We ran PBEsol on NbVCrCo [I4/mmm] and found that its formation energy referenced to the P4/mmm phases of V₂CrCo and Nb₂CrCo is 41.31 meV atom⁻¹, its Poisson's ratio ν_H in the Hill approximation is 0.365, its v_L (polycrystal) is 6.053 km s⁻¹, its transverse wave speed c_T in a polycrystalline solid is 2.787 km s⁻¹ and its Debye temperature from elastic constants is 398.2 K.